DFT results

r2SCAN meta-GGA run on Ru in P6_3/mmc, #194, freestanding 0.64-nm-thick (0001)-oriented thin film, 3 atomic layers, with 7.9 N atoms/nm² adsorbed in an ordered layer on the top face (remark: this method missed its lab check on elements' work functions) finished: work function Φ averaged over both faces = 5.47 eV
transition-state theory on r²SCAN+rVV10 run on Cl-terminated Si(001)-(2×1), reaction SiCl2(g) + Cl* → SiCl3* (insertion in a surface bond) at a surface Ge atom next to Si, 2.36 nm² cell (remark: not checked against measurements) finished: base-10 logarithm of the per-site rate (s⁻¹, per free site) of barrier crossing from the gas at 1 Torr and 400 °C = 1.4, base-10 logarithm of the per-site rate (s⁻¹, per free site) of barrier crossing from the gas at 1 Torr and 600 °C = 1.4, base-10 logarithm of the per-site rate (s⁻¹, per free site) of barrier crossing from the gas at 1 Torr and 800 °C = 1.5, base-10 logarithm of the per-site rate (s⁻¹, per free site) of barrier crossing from the gas at 1 Torr and 1000 °C = 1.5, log10(k/s⁻¹) from the adsorbed state at 400 °C = 10.2, log10(k/s⁻¹) from the adsorbed state at 600 °C = 10.6
PBEsol ΔSCF on r²SCAN+rVV10 geometries run on SiO2(101) (α-cristobalite, OSiMe3: 2.4 nm⁻², OH: 2.4 nm⁻²), C atom (in CH2O2; bonded to H and 2 O, and to C of the surface) of reacted HCOOH (turned into C2H5O2 (with CH3 from the slab, on Si)), coverage 0.61 per nm² (remark: its lab check passed, but had no case like this; one of several forms of this termination; other products may be lower) finished: carbon 1s ionisation energy referred to the adsorbate-free surface's vacuum level after calibration against a single measured line = 292.83 eV
TASK run on O vacancy with 2 N in place of 2 O beside it near the interface of amorphous SiO2 on amorphous InGaZnO4, 0.8 Å into the amorphous InGaZnO4 from interface 1 (remark: one site in one model; a metastable level in HSE06; includes a wider rearrangement of the stack; an unsure charge correction; the same calculation in HSE06 missed its lab check) finished: +4/+3 CTL referenced to the VBM of amorphous InGaZnO4 = 2.36 eV, +3/+2 CTL referenced to the VBM of amorphous InGaZnO4 = 1.22 eV, +2/+1 CTL referenced to the VBM of amorphous InGaZnO4 = 0.05 eV
r2SCAN meta-GGA run on wurtzite AlN co-doped with Zn (25% of cation sites) and Ge (25% of cation sites), stress-free, one quasi-random Al24Zn12Ge12N48 cell finished: piezoelectrically stiffened longitudinal sound velocity along the c axis = 9.06 km/s
ωB97M-V without VV10//ωB97X-D3(BJ) run on gaseous In(allyl)3, name: tris(allyl)indium (remark: not checked against measurements) finished: isotropic static electronic polarizability = 22.8 Å³
RPBE//r²SCAN+rVV10 run on NH2/H-terminated AlN(10-10), with one NH2 per surface Al and one H per surface N, reaction N-H* + Hf(NEtMe)4 → N-Hf(NEtMe)3* + HNEtMe (first ligand exchange), 0.93 nm² cell (remark: r2SCAN+rVV10 missed its lab check on barriers; crowded by its periodic images) finished: transition-state energy relative to the adsorbed state = 1.14 eV, saddle-point energy relative to the separated reactants = 2.55 eV, Ea,rev (from adsorbed products) = 0.41 eV, overall energy barrier including desorption (largest rise from any state to a later one) = 2.55 eV
LAK on r²SCAN geometries run on amorphous In-Ga-Zn-O (In:Ga:Zn = 2:1:1), O atom (neighbours In at 2.06 Å (which has 5 O), In at 2.10 Å (5 O), In at 2.13 Å (6 O); 2.87 Å from the defect) at an O vacancy holding one H (charge -1; as H on metal; the missing O was bonded to 3 In and 1 Ga; nearest metals In at 1.8 Å, In at 2.4 Å, Ga at 2.6 Å, In at 3.5 Å and In at 3.6 Å) (remark: such values missed their lab check; a learned potential made the glass; it may ionize in a larger cell; metals trap two of the electrons, and in HSE06 such forms are almost never as stable as charge +1; includes a lasting rearrangement of the glass) finished: oxygen-17 quadrupolar coupling C_Q = 4.31 MHz, ηQ = 0.56
rev-vdW-DF2//r²SCAN+rVV10 run on NiCl2(10-14) with a single NiCl2 unit added, reaction Ni(CO)* + 2 Cl* → NiCl2(CO)(g) at the added Ni atom (originally bonded to 4 Cl), 1.44 nm² cell (remark: not checked against measurements; another spin state is close in energy; its electronic state is in doubt) finished: E_des of the etch product = 1.42 eV
r2SCAN meta-GGA run on amorphous InGaO_x (In/Ga = 1/1), O atom (bonded to 1 In and 2 Ga; 2.79 Å from the defect) at an O vacancy holding two H (charge +2; as one H on metal and a hydroxyl; the missing O was bonded to 1 In and 2 Ga; nearest metals Ga at 1.8 Å, Ga at 1.9 Å, In at 2.4 Å, Ga at 3.4 Å and In at 3.8 Å) (remark: such values missed their lab check; a learned potential made the glass) finished: oxygen-17 quadrupolar coupling C_Q = 4.91 MHz, ηQ = 0.75
r²SCAN+rVV10 run on silicon (001) (clean, 2x1 reconstruction), band of the Si-H stretch of SiH bonded to three Si (one mode per cell) at the reacting site after the step PH3(g) → PH2* + H* (at the two atoms of one dimer (bare Si and bare Si)), 2.4 nm² cell (remark: the product may have lower forms) finished: wave number (harmonic) = 2164 cm^-1, anharmonic wavenumber estimated from a Morse potential = 2084 cm^-1, vibrational wavenumber in the harmonic approximation with hydrogen exchanged for deuterium = 1557 cm^-1
RPBE//rev-vdW-DF2 run on reaction Ir(MeCp)* + O* → Ir* + cyclo[C(CH3)(O)CHCHCHCH]* on Ir(111) (remark: this method puts whole depositions too far uphill) finished: ΔE of reaction with adsorbates at infinite separation = 1.72 eV
RPBE on r²SCAN geometries run on HfO2, primary O recoil, monoclinic baddeleyite structure, axes a < b < c, β = 99°, bonded to 4 Hf, 192-atom cell at 0 K, kicked along [0.17 -1 0.28], 30° from pointing at a bonded neighbour, on a line that passes 1.1 Å from the Hf atom 1.9 Å ahead, one trajectory after a recoil of 35.7 eV (remark: not checked against measurements) finished: total formation energy of the relaxed residual defects = 5.46 eV
r²SCAN+rVV10 run on coherent rutile TiO2/GeO2 multilayer with periodic (100) stacking, 5 and 1 cation planes in turn, stress-free, space group P2/m (remark: not checked against measurements) finished: O-projected weight of the valence band edge = 0.98, Ti character of the CBM = 0.89, O character of the CBM = 0.06, Ge character of the CBM = 0.05
DFT-LDA run on Mg/Zr co-substituted GaN in the layered hexagonal phase, kept flat, with cation-site fractions of 16.7% and 16.7%, respectively, stress-free, one quasi-random Ga32Mg8Zr8N48 cell (remark: not checked against measurements) finished: energy referenced to the wurtzite polymorph = 214.9 meV per formula unit
transition-state theory on ωB97M-V//r²SCAN+rVV10 run on otherwise hydrogen-covered Si0.75Ge0.25(001)-(2×1) surface, epitaxially strained to the Si lattice parameter (−1.0%), reaction SiH2Cl2(g) → SiH2Cl* + Cl* (dissociative adsorption) at the two atoms of one dimer (bare Si and bare Si), 2.36 nm² cell (remark: r2SCAN+rVV10 missed its lab check on barriers; one random arrangement of the alloy) finished: base-10 logarithm of the per-site rate (s⁻¹, per free site) of barrier crossing from the gas at 1 Torr and 400 °C = 3.7, base-10 logarithm of the per-site rate (s⁻¹, per free site) of barrier crossing from the gas at 1 Torr and 600 °C = 3.2, base-10 logarithm of the per-site rate (s⁻¹, per free site) of barrier crossing from the gas at 1 Torr and 800 °C = 2.9, base-10 logarithm of the per-site rate (s⁻¹, per free site) of barrier crossing from the gas at 1 Torr and 1000 °C = 2.7, log10(k/s⁻¹) from the adsorbed state at 400 °C = 10.9, log10(k/s⁻¹) from the adsorbed state at 600 °C = 11.1
ωB97X-D3(BJ) run on gaseous CMe2, name: dimethylcarbon (remark: a ground state's spin is unsure) finished: C-C distance (center to ligand) = 1.472 Å, C-C-C angle (at the central atom) = 112 degrees
LAK on r²SCAN geometries run on amorphous In-Ga-Zn-O (In:Ga:Zn = 1:1:2), In atom (bonded to 4 O; to 5 O without the defect; 3.01 Å from the defect) at an O vacancy holding one H (charge -1; as H on metal; the missing O was bonded to 2 Ga and 1 Zn; nearest metals Ga at 1.6 Å, Zn at 2.0 Å, In at 3.0 Å, Zn at 3.2 Å and Zn at 3.4 Å) (remark: such values missed their lab check, which had only other elements; a learned potential made the glass; it may ionize in a larger cell; metals trap two of the electrons, and in HSE06 such forms are almost never as stable as charge +1; includes a lasting rearrangement of the glass) finished: ¹¹⁵In quadrupolar coupling constant C_Q = -264 MHz
rev-vdW-DF2 run on single tin adatom on a bare TiN(100) surface (remark: the same calculation in r2SCAN+rVV10 missed its lab check on barriers; the program warned about an electronic state) finished: ΔE_hop, easy direction = 0.658 eV
HSE06 on r²SCAN geometries run on amorphous In-Ga-Zn oxide (In:Ga:Zn = 1:3:2), Zn atom (neighbours O at 1.88, 1.95, 2.03 and 2.05 Å; nearest metal Zn at 2.79 Å; 4.51 Å from the defect) at an O vacancy (charge +1; the missing O was bonded to 3 Ga; nearest metals Ga at 1.7 Å, Ga at 1.7 Å, Zn at 3.1 Å, Ga at 3.3 Å and Zn at 3.3 Å) (remark: a learned potential made the glass; this form is never the stable one in HSE06) finished: local s spin magnetization inside the PAW sphere = 0.002 electrons, p-orbital spin population in the atom's PAW sphere = 0.003 electrons, on-site d spin population (PAW sphere) = 0.002 electrons
LAK on r²SCAN geometries run on amorphous In-Ga-Zn-O (In:Ga:Zn = 4:2:3), In atom (bonded to 6 O at 2.16 to 2.25 Å), defect-free, quenched sample 5 (remark: such values missed their lab check, which had only other elements; a learned potential made the glass) finished: ¹¹⁵In quadrupolar coupling constant C_Q = -87 MHz
LAK run on B11 AuTi in P4/nmm, #129, r2SCAN structure finished: average carrier speed at the Fermi level = 4.89 ×10⁵ m/s
r²SCAN-D4//ωB97X-D3(BJ) run on formation of Zn(CH3CH)(C2H5) and H2O from Zn(C2H5)2 and OH via gas-phase abstraction (remark: the same calculation in ωB97M-V missed its lab check on activation energies) finished: enthalpic barrier at 298 K from infinitely separated reactants along the doublet reaction path = -77.4 kJ/mol
r²SCAN+rVV10 run on single Ru adatom on a single pseudomorphic layer of Au on W(110) (remark: the added element's arrangement is assumed) finished: shortest adatom–Au bond length at the saddle point of the hop with the lowest activation energy = 2.57 Å, adatom z coordinate at the saddle point of the easiest hop, with the clean surface's topmost atom at z = 0 = 2.02 Å, QTAIM (Bader) charge at the saddle point of the lowest-barrier hop = 0.34 e, absolute Hirshfeld spin moment of the adatom at the saddle point of the easiest hop = 2.85 Bohr magnetons